With HSE06 on r2SCAN geometries, we obtain for an O atom (bonded to 2 In and 1 Ga; 3.12 Å from the defect) at an O vacancy (charge 0; the missing O was bonded to 3 In and 1 Ga; nearest metals Ga at 1.7 Å, In at 2.0 Å, In at 2.5 Å, In at 2.7 Å and In at 3.2 Å) in amorphous In-Ga oxide (In:Ga = 1:1) (remark: such values missed their lab check; a learned potential made the glass; it may ionize in a larger cell) a C_Q (e²qQ/h) of ¹⁷O of 6.02 MHz.